* amorphous mixed oxide of indium, gallium and zinc in the atomic proportions 1:1:2, O atom (neighbours Ga at 1.85 Å (which has 4 O), Zn at 1.99 Å (3 O), Zn at 2.07 Å (3 O), Zn at 2.10 Å (4 O); 2.45 Å from the defect) at an O vacancy (charge 0; the missing O was bonded to 1 Ga and 3 Zn; nearest metals Ga at 1.4 Å, Zn at 1.7 Å, Zn at 1.7 Å, Zn at 2.3 Å and Zn at 3.3 Å), broadened by 1 eV, energy scale aligned to the experimental peak of ZnO: r2SCAN with half a core hole (remark: such values missed their lab check; a learned potential made the glass) E_onset (O K-edge, σ = 0.25 Mb) 531.90 eV, O K-edge XAS centroid (528–548 eV) 538.99 eV, position of the only O K-edge absorption peak 536.6 eV
* monoclinic ZrO2 [P21/c], Nb_{Zr}–Y_{Zr} center, charge +1, spin 1/2, about C1 symmetry, nucleus: Zr with 7 O at 2.03 to 2.34 Å, 2.17 Å from the atom with the most spin: PBEsol on HSE06 geometries (remark: the isotropic part is numerically unsure by about 3 MHz; the isotropic part lacks core polarization) ⁹¹Zr isotropic hyperfine coupling constant 6.96 MHz
* rutile SnO2, point defect Ni_{Sn}, spin magnetic moments of 0 and 1 μB in charge states 0 and -1, respectively, metastable in charge state -1: HSE06 hybrid DFT ΔQ in the one-dimensional configuration coordinate diagram (0/-1) 1.70 amu^½ Å, largest atomic displacement between the 0 and -1 charge states 0.15 Å
* normal Si-Si bond with 2 extra H atoms near the interface of SiO2 on the (001) face of Si0.5Ge0.5 strained to Si, distance from interface 1 into the Si0.5Ge0.5: 1.6 Å: HSE06 hybrid DFT (remark: one site in one model; one charge is only metastable; the passivant doesn't stay bonded at the defect; includes a wider rearrangement of the stack; its depth differs with its charge; this method missed its lab check) thermodynamic charge transition level ε(+2/0) referenced to the Si0.5Ge0.5 valence band maximum -1.12 eV
* β-PbF2(111) slab, reaction PbCl* + F* + HCl(g) → PbCl2* + HF(g) at a top Pb atom (originally bonded to 7 F), 1.35 nm² slab cell: RPBE//r2SCAN+rVV10 (remark: not checked against measurements; may include a rearrangement of the surface) reaction energy of ligand uptake -0.26 eV
* HfZrO4 [Pc], C_{O}–Sr_{Hf} center, polar orthorhombic phase, Hf and Zr in alternate (001) planes, charge -2, at a 4-fold site of O, C1 symmetry, local vibrational mode: the only one, an asymmetric Zr-C-Hf stretch: r2SCAN meta-GGA (remark: its lab check passed, but had no case like this) harmonic vibrational frequency 880 1/cm, ω_harm (¹²C → ¹³C at the defect's C) 851 1/cm
* bare hexagonal La2O3(0001), reaction La* + 3 Hacnac(g) → La vacancy holding 3 H + La(acnac)3(g) (acnac = 4-iminopent-2-en-2-olate) at a top La atom (originally bonded to 6 O), 1.20 nm² cell: HSE06-D3(BJ)//r2SCAN+rVV10 (remark: r2SCAN+rVV10 missed its lab check on which materials etch) overall reaction energy, normalised to the number of atoms removed -0.60 eV
* clean Ge(100)-p(2×2) surface with asymmetric dimers, N atom (in C4H13N2Si; bonded to 2 C and Si) of the adsorbed product of the step SiH(NMe2)3 → SiH(NMe2)2* + NMe2*, coverage = 0.78/nm2: r2SCAN ΔSCF on r2SCAN+rVV10 geometries (remark: its lab check passed, but had no case like this; the product may have lower forms) N 1s binding energy (referenced to the vacuum level of the adsorbate-free surface, calibrated to one measured line) 403.99 eV
* interstitial oxygen in amorphous InGaZnO4 quenched at 270 K/ps, charge -2, as an oxide ion, with O bonded to Zn at 1.92 Å, Zn at 1.96 Å, Zn at 2.04 Å, In at 2.19 Å: r2SCAN meta-GGA (remark: a learned potential made the glass) largest harmonic vibrational wavenumber with only the defect atoms free to move 539 1/cm, Bader charge on that O atom -1.29 e
* TaN [P-62m], W migration by the vacancy mechanism, on Ta's site, paired with a vacancy of Ta: optB86b-vdW on r2SCAN geometries (remark: not checked against measurements; may not be converged with the cell's size) solute–vacancy binding energy (positive = attractive) 0.41 eV
* bixbyite In2O3 [Ia-3], V_{In}–V_{O} center, on In bonded to 6 O at 2.19 Å on average, magnetization 1 μB per cell at charge +2 and 0 μB per cell at charge +1: HSE06 hybrid DFT (remark: one charge is never the lowest (negative U); a lower electronic state was found; such values missed their lab check) lattice relaxation energy in charge state +2, starting from the relaxed structure of charge state +1 1.41 eV, Huang–Rhys factor in charge state +2, starting from the geometry of charge state +1 41, effective phonon energy at charge +2, +2/+1 configuration coordinate 31 meV, lattice relaxation energy in charge state +1, starting from the relaxed structure of charge state +2 1.44 eV, Huang–Rhys factor in charge state +1, starting from the geometry of charge state +2 44, effective phonon energy at charge +1, +2/+1 configuration coordinate 30 meV
* Si3H8* → SiH3SiH2SiH2* + H* on TaSi2(10-12), Si-terminated, 3.9 N(CH3)2 nm⁻² precoverage, slab cell with a surface area of 1.53 nm²: harmonic transition-state theory on rev-vdW-DF2 (remark: this method missed its lab check on clean surfaces' barriers; the surface itself rearranges; the layer rearranges into a higher form than its reference, and a lower one may exist; any barrier to entering the layer is left out) log10 of the unblocked reaction probability per gas-surface encounter at 300 °C (no blocking by the layer) -6.7
* Ni2Al3 [P-3m1], Y diffusing by the vacancy mechanism, replacing nickel, with a nickel-site vacancy as its partner: r2SCAN meta-GGA (remark: not checked against measurements; the host rearranges differently round the pair and the lone vacancy; in the lowest pair an atom of Al has filled the Ni vacancy and left its own site empty) solute–vacancy binding energy (positive = attractive) 1.72 eV
* atomic H adsorbed on Ru/Si-terminated CsCl-type RuSi(110) precovered with 6.2 CO per nm², 0.97 nm² cell: rev-vdW-DF2 shortest H–Ru bond length between adsorbate and surface 1.64 Å
* an adatom of Al on free-standing monolayer 1T-SnS2: HSE06 hybrid DFT (remark: depends on the cell's size; the adatom has sunk in, nearly as a split interstitial; the same atoms are lower as another defect; not checked against measurements) binding energy of the free neutral atom to the sheet (positive if bound) 3.26 eV
* OsSi [Pm-3m], free-standing 2.29 nm thick (110) film, conduction along [1-10] at 300 K, 11 atomic planes thick: RPBE on rescaled r2SCAN geometries (remark: not checked against measurements) ballistic conductance normalised to width 12.7 G₀/nm, ballistic conductance per unit area 0.426 ×10¹⁵ S/m², ballistic conductance per area normalized to the bulk value 0.887, σ/σ_bulk (same constant τ) 0.551
* GaN(0001) with 75% of the surface Ga atoms terminated by NH2 and 25% by NH3, after replacement of 2.9 NH2/nm² with Cl, reaction NH2(surface) + HCl(g) → Cl(surface) + NH3(g), 1.05 nm² slab cell: HSE06//r2SCAN+rVV10 (remark: not checked against measurements; the polar slab has an unscreened field) mean energy of reaction for building up this coverage from zero -1.15 eV, mean energy change of the reaction on going from 1.0 nm⁻² to this coverage -1.06 eV
* bare ZnO(10-10) in the wurtzite structure, ordered monolayer of the phosphonic acid C6H6F9O3P (R-PO(OH)2 → RPO3H* + H*, R = 1H,1H,2H,2H-perfluorohexyl, H* on a surface anion): optB88-vdW on rev-vdW-DF2 geometries (remark: not checked against measurements; a small difference, which magnifies errors) energy change per molecule added on taking the packing density from 1.99 to 2.39 per nm² (negative if energy is released) -3.8 eV, energy change per molecule added on taking the packing density from 2.39 to 2.98 per nm² (negative if energy is released) -4.5 eV
* β-Si3N4(0001) with NH2 and NH coverages of 6.0 and 6.0 nm⁻², band of the rock of CH3 bonded to C (mixed with the rock of CH2 bonded to C and Ru; the lower in wavenumber of 2 such; 2 modes per cell) at the reacting site after the step Ru(dmbd)(CO)3 → Ru(dmbd)(CO)2* + CO (dmbd = 2,3-dimethylbutadiene), 1.5 nm² per periodic cell: DFT (PBEsol) (remark: not checked against measurements; the product may have lower forms) integrated IR absorption intensity per cell, polarised along the surface normal 0.9 km/mol
* BAs [F-43m], C on As's site at the As core of the 30° Shockley partial, Burgers vector 1/6⟨112⟩, line along ⟨110⟩, glide plane (111), core structure: glide set, with its core atoms paired along the line, one defect per 13.5 Å of line: r2SCAN meta-GGA distance between C and its closest neighboring atom at the core, charge -1 1.68 Å, Loewdin partial charge of the carbon atom at the dislocation core, for overall defect charge -1 -0.32 e, separation between the most favourable binding site and the centre of the dislocation core in charge state -1 3.7 Å, percentage excess in Voronoi volume, in the pristine core, at its preferred site in charge state -1 -4.6 %
* reaction Ni(tmeda)Cl* → NiCl* + tmeda* on Al-terminated NiAl(100), tmeda: tetramethylethylenediamine: RPBE//rev-vdW-DF2 (remark: this method puts whole depositions too far uphill) energy change of the surface reaction, each species adsorbed on its own 0.18 eV
* reaction Ti(CH3CH(CH2)O)* → Ti* + CH3CH(CH2)O* on C54-TiSi2(131): non-spin-polarized r2SCAN+rVV10//rev-vdW-DF2 (remark: the same calculation in rev-vdW-DF2 missed its lab check; these minima needn't be the lowest) E_a,fwd (from the adjacent pre-TS minimum) 0.509 eV, reverse activation barrier from the local minimum immediately after the transition state 0.419 eV
* Al [Fm-3m], Br_{i} migration, Br2 pressure of 1 bar, dilute limit assumed, compound phases excluded: r2SCAN+rVV10 + harmonic transition-state theory on rescaled r2SCAN geometries and vibrations (remark: not checked against measurements; the small cell strains the interstitial, raising its energy; the small cell strains the saddle, raising its energy; the barrier differs much at the rougher settings that chose the path) log₁₀ of the permeability Φ (atoms m⁻¹ s⁻¹) at 100 °C -51.0, log₁₀ of the permeability Φ (atoms m⁻¹ s⁻¹) at 400 °C -20.2, log₁₀ of the permeability Φ (atoms m⁻¹ s⁻¹) at 800 °C -5.9
* 4H-SiC, Ti_{Si}–V_{Si} center, on a hexagonal Si lattice site and a quasi-cubic Si lattice site, respectively, total spin moment 3 μB in the -1 charge state and 2 μB in the -2 charge state: DD-r2SCAN (remark: the same atoms are lower as another defect; the spin is unsure; such values missed their lab check) classical (Franck-Condon) emission energy for radiative electron capture at charge -1 0.86 eV, vertical optical transition energy for electron ionization at q = -2 1.55 eV, vertical optical emission energy, defect to valence band, charge -2 before capture 1.95 eV, vertical excitation energy from the VBM to the defect level, initial charge state -1 2.64 eV
* monoclinic HfO2(001)/amorphous SiO2 stack, O atom (bonded to 4 Hf at 1.95 to 2.36 Å; 3.0 Å from the defect's centre; 2.7 Å into the monoclinic HfO2 from the interface) at an O vacancy (charge +2; 3.5 Å into the monoclinic HfO2 from the interface) in a stack: HSE06 ΔSCF (remark: atoms' shifts narrowly missed their lab check; one small model of the interface; atoms move off their sites; the defect has rebonded away from its first site) O 1s binding energy shift with respect to the same atom without the defect 1.31 eV
* Os2Al3 [I4/mmm], free-standing 2.12 nm thick (001) film, 15 atomic layers thick, terminated on each side by Al 1.26 Å above the next Os plane before relaxation, current in the [110] direction at 300 K: PBEsol on rescaled r2SCAN geometries (remark: not checked against measurements) ballistic-limit G/W (chemical potential shift Δμ = -0.2 eV) 20.7 G₀/nm, ballistic-limit G/W (chemical potential shift Δμ = -0.1 eV) 16.7 G₀/nm, ballistic-limit G/W (chemical potential shift Δμ = +0.1 eV) 13.0 G₀/nm, ballistic-limit G/W (chemical potential shift Δμ = +0.2 eV) 11.6 G₀/nm
* shorted capacitor of tetragonal (P42/nmc) HfO2 (100) between RuAl(110) electrodes, 8 cation planes thick, clamped to the polar phase's lattice, pseudocubic indices, fourfold axis in the plane along the polar phase's long axis, CsCl-type RuAl strained to fit the film, abrupt single-domain model, at the wider of its two interfaces: r2SCAN+rVV10 (remark: not checked against measurements; the film's middle turned polar; the film reconstructed here) areal density of contacts between oxygen in the film and aluminum in the electrode 8.9 per nm², shortest O(film)–Al(electrode) distance 1.83 Å, interatomic distance averaged over O(film)···Al(electrode) contacts 1.94 Å, areal density of contacts between oxygen in the film and ruthenium in the electrode 8.9 per nm², shortest O(film)–Ru(electrode) distance 2.15 Å, interatomic distance averaged over O(film)···Ru(electrode) contacts 2.24 Å
* Y2O3(111) (bixbyite, Ia-3, fluorinated surface, 3.1 F/nm²), ligand transfer F* + TiCl4 → Cl* + TiFCl3, which hands Cl to a top Y atom (originally bonded to 3 O and 3 F), 1.94 nm² slab cell: HSE06-D3(BJ)//r2SCAN+rVV10 (remark: r2SCAN+rVV10 missed its lab check on barriers; the ligand ends on another atom; the products lie above the transition state; the reagent may bind far more strongly at the surface's O; the saddle covers only part of the step) effective barrier including desorption, defined as the largest rise from any state to a later state 2.17 eV
* non-crystalline WO3, reaction W-O + HCl → W-Cl + H-O of one molecule with one W-O bond, at one 1.69 Å bond picked as typical, with the attacked W bonded to 5 O, and the leaving O to 1 W, at the transition state: r2SCAN+rVV10 (remark: a learned potential made the glass; its cells are open ones, with large voids; the attacked bond doesn't fully break) imaginary frequency ω_i of the unstable mode in an otherwise rigid glass 693 1/cm, d(W–O) between the attacked and leaving atoms 1.77 Å, internuclear distance r between the attacked tungsten and the chlorine of the attacking molecule 2.81 Å, distance between the attacking molecule's chlorine and the transferring hydrogen 1.46 Å, internuclear distance r from the migrating H to the leaving-group O 1.33 Å
* gas-phase oxidative addition Rh(EtCp)(CO) + CH4 → RhH(EtCp)(CH3)(CO): PBE0-D3(BJ)//ωB97X-D3(BJ) (remark: the same calculation in ωB97M-V missed its lab check on activation energies) enthalpy change at 298 K from the separated reactants to the singlet activated complex of step 2 of 2 -30.2 kJ/mol
* the aqueous cleavage of the Si-C bond of Si(OH)2F-CH2SiH3 (a cluster model of SiC or SiCO) by two HF, 3 further explicit waters, etchant at 1 mol/L, its parts already together, associative path: r2SCAN-D4/SMD//B3LYP-D4 (remark: this method missed its lab check) G_rel of the product complex (25 °C, reference: infinitely separated reactants) -84.8 kJ/mol
* a parallel bilayer of H-WTe2 on PtS2 in AbC AbA stacking, sites lettered from the bottom, anions in capitals, strained to a common lattice: r2SCAN+rVV10 (remark: not checked against measurements) E_VBM(K) − E_vac (top side) -4.871 eV, wavefunction weight on layer 1 from the bottom at the valence band edge E_v 2 %, wavefunction weight on layer 2 from the bottom at the valence band edge E_v 98 %, energy of the conduction band bottom at 0.46 of the Γ-to-M distance, measured from the vacuum level above -4.307 eV, share of the CBM partial charge density in layer 1 from the bottom 92 %, share of the CBM partial charge density in layer 2 from the bottom 8 %